Calculated properties

1. cubic double perovskite Sr<sub>2</sub>AlNbO<sub>6</sub>, under uniaxial strain of +4.5% in the [111] direction, other dimensions fixed: HSE06+BSE electron–hole binding energy of the lowest direct excitonic state 0.727 eV, n(589 nm) with excitonic effects 2.204